Computed values

We ran r²SCAN on orthorhombic B4NbZr (Immm) and found that its electronic DOS at the Fermi energy is 0.24 per eV per atom.
We ran r²SCAN on orthorhombic AgBaIn2 (Cmcm) and found that its electronic DOS at the Fermi energy is 0.47 per eV per atom.
When monoclinic CeNaPu2Se4 (P2/m) is calculated with r2SCAN+rVV10, the electronic DOS at the Fermi energy is 0.49 per eV per atom.
We ran r²SCAN on orthorhombic Al6ScZr5 (Immm) and found that its electronic DOS at the Fermi energy is 0.69 per eV per atom.
We ran r²SCAN on tetragonal Ir3Mo2Zn (P4/mmm) and found that its electronic DOS at the Fermi energy is 0.49 per eV per atom.
We ran r²SCAN on SrRu2P2 (I4/mmm) and found that its electronic DOS at the Fermi energy is 0.31 per eV per atom.
When BiCrSe2 (P21/m) is calculated with r2SCAN+rVV10, the electronic DOS at the Fermi energy is 0.15 per eV per atom.
We ran r²SCAN on hexagonal NiSb3Zr5 (P63/mcm) and found that its electronic DOS at the Fermi energy is 0.68 per eV per atom.
When tetragonal HfSnZn2 (P4/mmm) is calculated with r²SCAN, the electronic DOS at the Fermi energy is 0.30 per eV per atom.
When orthorhombic GaLaPtSi (Cmcm) is calculated with r²SCAN, the electronic DOS at the Fermi energy is 0.41 per eV per atom.
We ran r²SCAN on monoclinic C3Hf4Nb2P3 (C2/c) and found that its electronic DOS at the Fermi energy is 0.26 per eV per atom.
We ran r²SCAN on hexagonal Fe3SnZr2 (P63/mmc) and found that its electronic DOS at the Fermi energy is 0.50 per eV per atom.
We ran r²SCAN on orthorhombic Au3InY2 (Fmmm) and found that its electronic DOS at the Fermi energy is 0.49 per eV per atom.
When orthorhombic In5Ir3La2 (Cmc21) is calculated with r²SCAN, the electronic DOS at the Fermi energy is 0.52 per eV per atom.
When tetragonal ordered Ba0.8Ca0.2Mg (P4/mmm) is calculated with r²SCAN, the electronic DOS at the Fermi energy is 0.78 per eV per atom.
We ran r²SCAN on orthorhombic Co6Fe5Ir (Cmmm) and found that its electronic DOS at the Fermi energy is 0.54 per eV per atom.